Compound, Space group, Method, Calculated least direct gap [eV]
monoclinic Na2BeB2O5, No. 15, HSE, 7.01